{"formula": "near-interfacial V_O in an amorphous La₂O₃/HfO₂ bilayer, both layers amorphous", "case": "5.7 Å from interface 1 in a-La₂O₃, coordinated by 4 La", "xc": "DFT-HSE06", "remark": "one site in one model; a metastable level; the glass itself may hold the carrier; a lower electronic state wasn't relaxed; a nearby site is lower; a lower state of another sort isn't counted; not converged with the cell's size; this method missed its lab check; includes rebonding", "vertical level above valence band of amorphous La2O3 (charge +1 to 0) [eV]": 4.81, "relaxation energy after the vertical transition (charge +1 to 0) [eV]": 0.73, "vertical level above valence band of amorphous La2O3 (charge 0 to +1) [eV]": 3.36, "relaxation energy after the vertical transition (charge 0 to +1) [eV]": 0.72, "mass-weighted displacement ΔQ between the charge states (+1/0) [amu^½ Å]": 11.0}
{"formula": "interstitial H atom in the vicinity of the a-La₂O₃/a-SiO₂ interface", "case": "1.8 Å from interface 2 in a-La₂O₃, bonded to 1 O for q = +1 and to 3 La for q = -1", "xc": "DFT-HSE06", "remark": "one site in one model; a metastable level; the H stays a proton, with its electrons on the stack's own atoms; not converged with the cell's size; this method missed its lab check; includes rebonding", "vertical level above valence band of amorphous La2O3 (charge -1 to 0) [eV]": -0.23, "relaxation energy after the vertical transition (charge -1 to 0) [eV]": 2.04, "mass-weighted displacement ΔQ between the charge states (0/-1) [amu^½ Å]": 23.2}